At the MS-B86bl level, orthorhombic YScGe₂ (No. 38) shows a volume per atom of 21 Å3/atom.

At the DFT-LDA level, tetragonal Nb₃Mo₂ (No. 139) shows an E_form of -0.1 eV atom⁻¹.